Calculated properties

We ran r2SCAN+rVV10 on the (0 1 0) surface of ZrTiN$_{2}$O (space group Cc, monoclinic) (8.1 Å film) (remark: doubtful: it includes the strain energy of another functional's geometry) and found that its surface energy per unit area is 1.65 J/m².